How well do first-principles methods describe CsAuCl4 (C2/c)?

Density
- lab: 4.118 g/cm³ (monoclinic)
- calculated, HSE06: 3.742 g/cm³
- calculated, rev-vdW-DF2: 4.17 g/cm³
- calculated, r2SCAN+rVV10: 4.34 g/cm³